Calculated properties

| crystal | space group | method | result |
|---|---|---|---|
| Ca4LaPd2 | P2_1/m, no. 11 | r²SCAN | average partial charge on calcium by Bader partitioning 1.06 e; average partial charge on lanthanum by Bader partitioning 0.96 e; average partial charge on palladium by Bader partitioning -2.61 e |
| Rb4Pu3O10 | P2_1/c, no. 14 | r2SCAN+U | average partial charge on rubidium by Bader partitioning 0.85 e; average partial charge on plutonium by Bader partitioning 2.59 e; average partial charge on oxygen by Bader partitioning -1.12 e |
| Ti2MnB2 | P4/mbm, no. 127 | r²SCAN | average partial charge on titanium by Bader partitioning 1.47 e; average partial charge on manganese by Bader partitioning -0.26 e; average partial charge on boron by Bader partitioning -1.34 e |
| SrNi4GeP2 | P4/mmm, no. 123 | r²SCAN | average partial charge on strontium by Bader partitioning 1.44 e; average partial charge on nickel by Bader partitioning 0.03 e; average partial charge on germanium by Bader partitioning 0.08 e; average partial charge on phosphorus by Bader partitioning -0.83 e |
| Y3Mg3RhIrCu | P-6 | r²SCAN | average partial charge on yttrium by Bader partitioning 1.57 e; average partial charge on magnesium by Bader partitioning 1.36 e; average partial charge on rhodium by Bader partitioning -2.76 e; average partial charge on iridium by Bader partitioning -3.08 e; average partial charge on copper by Bader partitioning -2.95 e |
| C6H16Br6N4O4Re | P-1, no. 2 | r2SCAN+rVV10 | average partial charge on nitrogen by Bader partitioning -1.34 e; average partial charge on hydrogen by Bader partitioning 0.49 e; average partial charge on rhenium by Bader partitioning 1.50 e; average partial charge on carbon by Bader partitioning 0.67 e; average partial charge on oxygen by Bader partitioning -1.25 e; average partial charge on bromine by Bader partitioning -0.52 e |
| MnHf(SO4)3 | R3c | r2SCAN+U | average partial charge on manganese by Bader partitioning 1.69 e; average partial charge on hafnium by Bader partitioning 2.86 e; average partial charge on sulfur by Bader partitioning 4.15 e; average partial charge on oxygen by Bader partitioning -1.42 e |
| CaScAlSiO6 | C2, no. 5 | r²SCAN | average partial charge on calcium by Bader partitioning 1.63 e; average partial charge on scandium by Bader partitioning 2.13 e; average partial charge on aluminum by Bader partitioning 2.57 e; average partial charge on silicon by Bader partitioning 3.32 e; average partial charge on oxygen by Bader partitioning -1.61 e |
| Ca4Ta6O19 | I23, no. 197 | r²SCAN | average partial charge on calcium by Bader partitioning 1.66 e; average partial charge on tantalum by Bader partitioning 3.03 e; average partial charge on oxygen by Bader partitioning -1.31 e |
| C11H8N3NiS4 | P-1, no. 2 | r2SCAN+rVV10 | average partial charge on nickel by Bader partitioning 0.58 e; average partial charge on carbon by Bader partitioning 0.21 e; average partial charge on nitrogen by Bader partitioning -1.32 e; average partial charge on hydrogen by Bader partitioning 0.18 e; average partial charge on sulfur by Bader partitioning -0.08 e |
| CsCl-type GdAu | - | r²SCAN | average partial charge on gadolinium by Bader partitioning 1.57 e; average partial charge on gold by Bader partitioning -1.57 e |
| SrSnSe3 | Pnma, no. 62 | r2SCAN+rVV10 | average partial charge on strontium by Bader partitioning 1.52 e; average partial charge on tin by Bader partitioning 1.35 e; average partial charge on selenium by Bader partitioning -0.96 e |
| ZrRuIrGa | F-43m, no. 216 | r²SCAN | average partial charge on zirconium by Bader partitioning 1.71 e; average partial charge on ruthenium by Bader partitioning -0.72 e; average partial charge on iridium by Bader partitioning -1.44 e; average partial charge on gallium by Bader partitioning 0.45 e |
| Ca2TiIr4Si3 | P-4m2, no. 115 | r²SCAN | average partial charge on calcium by Bader partitioning 1.42 e; average partial charge on titanium by Bader partitioning 1.44 e; average partial charge on iridium by Bader partitioning -1.74 e; average partial charge on silicon by Bader partitioning 0.90 e |
| Y4GeAs3 | Pm-3m, no. 221 | r²SCAN | average partial charge on yttrium by Bader partitioning 1.78 e; average partial charge on germanium by Bader partitioning -1.72 e; average partial charge on arsenic by Bader partitioning -1.80 e |
| LaZn6Ga2 | P4/mmm, no. 123 | r²SCAN | average partial charge on lanthanum by Bader partitioning 1.42 e; average partial charge on zinc by Bader partitioning -0.06 e; average partial charge on gallium by Bader partitioning -0.52 e |